First-principles data

## the gas-phase protolysis SiF4 + PH3 → PH2SiF3 + HF
ωB97X-D3(BJ) results
Si-P distance (new bond in the first product): 2.21 Å
Si-P Mayer bond order (new bond in the first product): 1.12
Hirshfeld charge on the Si in the first product: 0.52 e
H-F distance (new bond in the second product): 0.93 Å
H-F Mayer bond order (new bond in the second product): 0.97